DFT results

Crystal, Space group, Theory, Calculated E_g [eV]
NbTe, P-6m2, DFT-HSE06, 0.00
ordered Cs0.5K0.5MgAs, P4mm, DFT-PBEsol, 1.08
CaPtCuSi2, I-4m2, optPBE-vdW, 0.00
ordered In0.5Al0.5BP2, Pmm2, M06-SX, 1.12